Calculated properties

compound & symmetry & functional & result \\
\hline
ordered Ta1.5Nb0.5N & #156 & optPBE-vdW & D(E) averaged from about 0.2 eV below to about 0.2 eV above EF 0.442 states/eV per atom \\
magnesium niobate & #12 & GGA-PBEsol & polycrystalline shear wave velocity 3.199 km s⁻¹; θD from elastic constants 461.5 K \\